Simulation summary

Mg2Zn (I4/mmm, no. 139) / PBEsol / mean density of states in a window of roughly ±0.2 eV centred on EF 0.327 states/eV per atom / avg. Fermi velocity vF 11.65 10⁵ m/s
Hf2IPSi2 (P4mm, no. 99), +2% uniaxial strain along [001] / AM05 (remark: doubtful) / mean density of states in a window of roughly ±0.2 eV centred on EF 0.197 states/eV per atom
Ac4Ge2HgLi (R-3m, no. 166) / r2SCAN+rVV10 / mean density of states in a window of roughly ±0.2 eV centred on EF 0.852 states/eV per atom
NbSSe, nanosheet / revPBE / mean density of states in a window of roughly ±0.2 eV centred on EF 0.878 states/eV per atom
AuCuSi4Ti2 (P-4m2, no. 115) / PBEsol / mean density of states in a window of roughly ±0.2 eV centred on EF 0.460 states/eV per atom
Mn2SiV (Fm-3m, no. 225) / PBE / mean density of states in a window of roughly ±0.2 eV centred on EF 0.670 states/eV per atom / avg. Fermi velocity vF 2.471 10⁵ m/s / spin polarisation in the vicinity of the Fermi level -44.11 % / maximum atom-resolved spin moment 0.561 μ_B
IrRh (P4/mmm, no. 123), -0.75% biaxial strain in the (001) plane / vdW-DF-cx / mean density of states in a window of roughly ±0.2 eV centred on EF 1.101 states/eV per atom / avg. Fermi velocity vF 6.194 10⁵ m/s / E_strained − E_unstrained 2.989 meV/atom / avg. in-plane stress (+ = tension) -4.736 GPa
Hg2PCl (R3m) / r2SCAN / mean density of states in a window of roughly ±0.2 eV centred on EF 0.138 states/eV per atom
CdO4Sn3 (P4mm, no. 99), on the lattice of Sn3ZnO4 / PBE+D3(BJ) / mean density of states in a window of roughly ±0.2 eV centred on EF 0.071 states/eV per atom
MoSi2-type Hf2Cu (I4/mmm) / LAK / mean density of states in a window of roughly ±0.2 eV centred on EF 0.416 states/eV per atom / avg. Fermi velocity vF 4.103 10⁵ m/s
Ba2Cd3Li2Sn3 (Cm, no. 8) / PBEsol / mean density of states in a window of roughly ±0.2 eV centred on EF 0.463 states/eV per atom
CdI2-type Cl2Fe, started as octahedral (1T) / rev-vdW-DF2 / mean density of states in a window of roughly ±0.2 eV centred on EF 0.805 states/eV per atom / avg. Fermi velocity vF 1.483 10⁵ m/s / spin polarisation in the vicinity of the Fermi level -100 % / maximum atom-resolved spin moment 3.498 μ_B / ΔE relative to R-3m -0.64 meV/atom; vs lab value: Cl2Fe (hexagonal, R-3m): ordered moment = 4.4 μB (for Fe, neutron diffraction)
Ge2HfSi2Ta (C2, no. 5), on the lattice of TiTaGe2Si2 / PBEsol / mean density of states in a window of roughly ±0.2 eV centred on EF 0.230 states/eV per atom
NbO4Zr (R-3m, no. 166) / revTPSS / mean density of states in a window of roughly ±0.2 eV centred on EF 0.914 states/eV per atom
BaSrRu2O6 (Fm-3m) / PBEsol / mean density of states in a window of roughly ±0.2 eV centred on EF 0.566 states/eV per atom / spin polarisation in the vicinity of the Fermi level 8.36 % / maximum atom-resolved spin moment 1.000 μ_B
AgRu (R-3m, no. 166) / PBEsol / mean density of states in a window of roughly ±0.2 eV centred on EF 1.288 states/eV per atom / avg. Fermi velocity vF 3.731 10⁵ m/s / maximum atom-resolved spin moment 0.000 μ_B
Sr2CuO3 (Immm) / revTPSS / mean density of states in a window of roughly ±0.2 eV centred on EF 0.118 states/eV per atom
NbAlB4 (Pmmm) / WC / mean density of states in a window of roughly ±0.2 eV centred on EF 0.223 states/eV per atom
Al4AuCu (I422, no. 97), +2% uniaxial strain along [001], other dimensions held / PBE / mean density of states in a window of roughly ±0.2 eV centred on EF 0.353 states/eV per atom
CuSn2ZnO4 (P4mm) / PBE+D3(BJ) / mean density of states in a window of roughly ±0.2 eV centred on EF 0.233 states/eV per atom
ordered ZrSe0.5S0.5 (Imm2, no. 44) / LDA / mean density of states in a window of roughly ±0.2 eV centred on EF 0.105 states/eV per atom
Ta4WC5 (R-3m) / PBE / mean density of states in a window of roughly ±0.2 eV centred on EF 0.395 states/eV per atom
AgCa2Co (P4/mmm, no. 123) / r2SCAN / mean density of states in a window of roughly ±0.2 eV centred on EF 0.733 states/eV per atom / avg. Fermi velocity vF 2.674 10⁵ m/s / spin polarisation in the vicinity of the Fermi level -63.63 % / maximum atom-resolved spin moment 1.486 μ_B
BiCa4Sn (P4mm, no. 99), on the lattice of Ca4AlBi / WC / mean density of states in a window of roughly ±0.2 eV centred on EF 0.767 states/eV per atom